Pd2Au2AgCu2 [C2/m], (001) surface, 17.7 Å film by optB88-vdW → theoretical band gap Eg 0.00 eV